| Formula | System | Theory | Remark | 0 K thermochemical threshold energy [eV] |
|---|---|---|---|---|
| gas-phase dissociative ionization e⁻ + CF3C≡CF → C3F3 + F⁺ + 2 e⁻ | parent molecule: tetrafluoropropyne | CCSD(T)//ωB97X-D3(BJ) | - | 22.34 |
| gas-phase dissociative electron attachment e⁻ + AlMe2(acac) → AlMe(acac)⁻ + CH3 | acac: acetylacetonato | B2GP-PLYP-D3(BJ)//ωB97X-D3(BJ) | not checked against measurements; a ground state's spin is unsure | 3.00 |
| electron-impact fragmentation of OCH3 gas into the cation CH3⁺ and the atomic anion O⁻ | parent molecule: methoxy radical | r2SCAN-D4//ωB97X-D3(BJ) | not checked against measurements | 12.56 |
| reaction WF(OH)(g) + e⁻ → WF⁺(g) + OH(g) + 2e⁻ | - | ωB97M-V//ωB97X-D3(BJ) | not checked against measurements; a ground state's spin is unsure | 13.57 |
| gas-phase ion-pair formation e⁻ + TaF5(py) → TaF5⁻ + pyridine⁺ + e⁻ | py: pyridine | r2SCAN-D4//ωB97X-D3(BJ) | not checked against measurements | 9.21 |
| gas-phase dissociative electron attachment e⁻ + CoMe(CO)3 → Co(CO)3 + CH3⁻ | - | r2SCAN-D4//ωB97X-D3(BJ) | not checked against measurements; the double hybrid and the other functionals disagree; a ground state's spin is unsure | 1.81 |
| gas-phase ion-pair formation e⁻ + ZrCpH → ZrH⁺ + Cp⁻ + e⁻ | - | B2GP-PLYP-D3(BJ)//ωB97X-D3(BJ) | not checked against measurements | 9.63 |
| gas-phase DEA channel GeH(NH2)2 + e⁻ → GeH(NH2) + NH2⁻ | - | r2SCAN-D4//ωB97X-D3(BJ) | not checked against measurements | 1.36 |
| the gas-phase dissociative electron attachment e⁻ + RuOCl → RuO + Cl⁻ | - | CCSD(T)//ωB97X-D3(BJ) | not checked against measurements; some of this molecule's thresholds have a large triples correction; a ground state's spin is unsure | 0.09 |
| process e⁻ + Bi(SH) → Bi⁻ + SH (DEA, gas phase) | - | r2SCAN-D4//ωB97X-D3(BJ) | not checked against measurements | 1.19 |
| the gas-phase ion-pair formation e⁻ + Mn(OH) → Mn⁺ + OH⁻ + e⁻ | - | r2SCAN-D4//ωB97X-D3(BJ) | not checked against measurements | 9.15 |
| gas-phase DEA reaction C2F5CH=CH2 + e⁻ → CF3CFCHCH2 + F⁻ | parent molecule: 3,3,4,4,4-pentafluoro-1-butene | r2SCAN-D4//ωB97X-D3(BJ) | not checked against measurements | 0.88 |
| the gas-phase ion-pair formation e⁻ + SnOF → SnF⁺ + O⁻ + e⁻ | - | ωB97M-V//ωB97X-D3(BJ) | not checked against measurements | 9.19 |
| the gas-phase dissociative ionization e⁻ + SiH3(OH) → SiH3 + OH⁺ + 2 e⁻ | - | CCSD(T)//ωB97X-D3(BJ) | not checked against measurements | 18.17 |
| gas-phase dissociative ionization e⁻ + TiMeCl → TiCl⁺ + CH3 + 2 e⁻ | - | ωB97M-V//ωB97X-D3(BJ) | not checked against measurements | 9.67 |
| electron-induced dipolar dissociation of gaseous CF3CF2CH3 into H⁻ and rearranged CF3CF2CH2⁺ | parent molecule: 1,1,1,2,2-pentafluoropropane | PBE0-D3(BJ)//ωB97X-D3(BJ) | not checked against measurements | 11.82 |
| process e⁻ + PtBr2(CO)2 → PtBr2(CO)⁻ + CO (DEA, gas phase) | - | B2GP-PLYP-D3(BJ)//ωB97X-D3(BJ) | not checked against measurements | -1.38 |
| the gas-phase dissociative ionization e⁻ + Ru(acac)2(CO)2 → Ru(acac)(CO)2 + acac⁺ (rearranged) + 2 e⁻ | acac: acetylacetonato | B2GP-PLYP-D3(BJ)//ωB97X-D3(BJ) | not checked against measurements | 11.56 |
| dissociative ionization of gaseous TaCl4(NSi2H6) into TaCl3(NSi2H6) + Cl⁺ + 2 e⁻ by electron impact | - | r2SCAN-D4//ωB97X-D3(BJ) | not checked against measurements | 17.02 |
| the gas-phase ion-pair formation e⁻ + GaH3(NCMe) → GaH2(NCMe)⁺ + H⁻ + e⁻ | NCMe: acetonitrile | B2GP-PLYP-D3(BJ)//ωB97X-D3(BJ) | not checked against measurements | 8.19 |
| gas-phase dissociative ionization e⁻ + Ga(C5Me5)Me → Ga(C5Me5)⁺ + CH3 + 2 e⁻ | - | r2SCAN-D4//ωB97X-D3(BJ) | not checked against measurements; a structure keeps a stray imaginary mode | 7.45 |
| gas-phase ion-pair formation e⁻ + AlMe(OMe) → AlMe⁺ + OCH3⁻ + e⁻ | - | CCSD(T)//ωB97X-D3(BJ) | not checked against measurements | 9.69 |
| dissociative ionization of gaseous SiH2Br into SiH2 + Br⁺ + 2 e⁻ by electron impact | - | r2SCAN-D4//ωB97X-D3(BJ) | not checked against measurements | 15.21 |
| the gas-phase dissociative electron attachment e⁻ + SnH2I2 → SnH2I + I⁻ | - | B2GP-PLYP-D3(BJ)//ωB97X-D3(BJ) | not checked against measurements | -0.23 |
| gas-phase dissociative ionization e⁻ + MoOCl(NEt2) → MoO(NEt2)⁺ (rearranged) + Cl + 2 e⁻ | - | PBE0-D3(BJ)//ωB97X-D3(BJ) | not checked against measurements; a ground state's spin is unsure | 11.12 |
| the gas-phase dissociative electron attachment e⁻ + CaI → Ca + I⁻ | - | B2GP-PLYP-D3(BJ)//ωB97X-D3(BJ) | not checked against measurements | -0.06 |
| reaction CI2(g) + e⁻ → CI⁻(g) + I(g) | - | CCSD(T)//ωB97X-D3(BJ) | not checked against measurements | 0.35 |
| ion-pair production in the gas phase (e + FeCl(CO)3 → CO⁺ + FeCl(CO)2⁻ + e) | - | ωB97M-V//ωB97X-D3(BJ) | not checked against measurements; the double hybrid and the other functionals disagree; a ground state's spin is unsure; spin-contaminated | 12.90 |
| gas-phase dissociative ionization e⁻ + nHexNH2 → CH3CH2CH2CH2CH2CH2NH + H⁺ + 2 e⁻ | parent molecule: hexylamine | CCSD(T)//ωB97X-D3(BJ) | - | 17.83 |
| the gas-phase ion-pair formation e⁻ + Mo(CO)2(NO) → Mo(CO)2⁺ + NO⁻ + e⁻ | - | B2GP-PLYP-D3(BJ)//ωB97X-D3(BJ) | not checked against measurements; spin-contaminated | 9.64 |
| gas-phase dissociative electron attachment e⁻ + 2-C4F6 → CF3CC⁻ + CF3 | parent molecule: hexafluoro-2-butyne | B2GP-PLYP-D3(BJ)//ωB97X-D3(BJ) | not checked against measurements | 1.29 |
| gas-phase dissociative electron attachment e⁻ + SiH2(OEt) → SiH(OEt)⁻ + H | - | PBE0-D3(BJ)//ωB97X-D3(BJ) | not checked against measurements | 1.89 |